Calculated properties

We ran r²SCAN on a Zn atom (bonded to 4 O; 3.66 Å from the defect) at interstitial H (charge -1; as a hydroxyl; nearest metals Zn at 2.4 Å, In at 2.6 Å, In at 3.0 Å, Ga at 3.2 Å and Ga at 3.2 Å) in amorphous InGaZnO4 of low density (5.24 g/cm³) (remark: such values missed their lab check; a learned potential made the glass; metals trap two of the electrons, and in HSE06 such forms are almost never as stable as charge +1; includes a lasting rearrangement of the glass) and found that its nuclear quadrupole coupling constant C_Q of ⁶⁷Zn is 12.1 MHz and its asymmetry parameter η of the electric field gradient tensor is 0.31.